Simulation summary

formula & space group & system & method & result \\
\hline
NiAlNO (100) & P4/nmm, No. 129 & 7.1 Å film & r²SCAN & DOS within ~0.2 eV of E$_F$ 0.410 states/eV per atom \\
Hf$_6$FeGe$_2$ & P31m, No. 157 & neutral hafnium vacancy defect (Vac$_{\mathrm{Hf}}$) (14-fold site), 27-atom cell & r²SCAN & DOS within ~0.4 eV of E$_F$ 0.820 states/eV per atom \\